First-principles data

[hybrid DFT (HSE06)] Ir2Ga3 [P-3m1, #164]: lowest optical phonon at the zone centre (negative if imaginary) = 115.8 cm⁻¹
[hybrid DFT (HSE06)] Li4BaSb2 [R-3m, #166]: calculated smallest direct gap = 1.678 eV